First-principles data

Ta2O5 with an amorphous structure, reaction Ta-O + H2 → Ta-H + H-O of one molecule with one Ta-O bond, at one 1.98 Å bond picked for a low transition state and for a low product, with the attacked Ta bonded to 5 O, and the leaving O to 2 Ta at an angle of 105° to the bond, in the product by r2SCAN+rVV10 (remark: a learned potential made the glass; other bonds change too; reducing the cations instead may be far more favourable; the attacked bond doesn't fully break) => distance of the departing oxygen atom from the attacked tantalum atom 2.17 Å, Ta–H attack distance (target atom to the attacking atom of the molecule) 2.00 Å, H···H distance (attacking atom of the molecule to transferred atom) 2.47 Å, distance between the leaving-group oxygen and the transferring hydrogen 0.97 Å